{"formula": "α-cristobalite SiO2(101) surface with 4.9 single silanol groups per nm²", "case": "band of the bend of OH bonded to Hf and Si (mixed with the Si-O stretch of OH bonded to Si; bend of OH bonded to Si; 2 modes per cell) at the reacting site before the step Hf-O-H* + Hf(NMe2)4 → Hf-O-Hf(NMe2)3* + HNMe2 (earlier: HfCl4 binds at O-H and loses Cl as HCl, then H2O replaces the grafted group's Cl with OH, releasing HCl (three times)), 1.6 nm² cell", "xc": "rev-vdW-DF2", "remark": "such values missed their lab check in r2SCAN+rVV10", "intensity-weighted average harmonic wavenumber [cm-1]": 981}